Formula, Case, Functional, Remark, net Bader charge of Ni [e], Total magnetization [μB]
amorphous ZrSiO4 with one added Ni atom, "net charge +3, mean of per-cell minimum-energy sites", r2SCAN, a learned potential made the glass; charge or spin leaves the guest in some cells; an electronic state is unsure, 1.40, 1
interstitial Ni in densified vitreous SiO2, "net charge 0, mean of per-cell minimum-energy sites", r2SCAN, the glass is a bond-switching model, 0.45, 1
amorphous Zr2Al2O7 with one added Ni atom, "net charge +1, mean of per-cell minimum-energy sites", r2SCAN, a learned potential made the glass, 0.77, 1